{"compound": "Al2Ge5O13", "space_group": "P-1", "method": "r2SCAN+rVV10", "density [g/cm³]": 5.69, "energy above competing phases [meV/atom]": 21, "cohesive energy [eV/atom]": 5.49}
{"compound": "Li12Mo5O24As", "space_group": "P1", "method": "r2SCAN", "density [g/cm³]": 3.04, "energy above competing phases [meV/atom]": 40, "cohesive energy [eV/atom]": 5.01}
{"compound": "Be2RuH6", "space_group": "R-3", "method": "r2SCAN", "density [g/cm³]": 2.99, "cohesive energy [eV/atom]": 3.21}
{"compound": "Ta4Sc8KC8Cl8", "space_group": "R-3m", "method": "r2SCAN", "density [g/cm³]": 4.92, "energy above competing phases [meV/atom]": -36, "cohesive energy [eV/atom]": 6.25, "states at Fermi level [per eV per atom]": 0.16}